formula	case	theory	quadrupole coupling eQVzz/h of ²⁷Al [MHz]	net spin on the atom (in its Voronoi cell) [electrons]
AlN (aluminum nitride)	substitutional Y impurity at the Al site paired with a substitutional Zn impurity at the Al site, charge +1, spin 1, about C1 symmetry, nucleus: Al with 4 N at 1.87 to 1.91 Å, 4.61 Å from the atom with the most spin	DD-PBE0 on HSE06 geometries	5.09	-0.003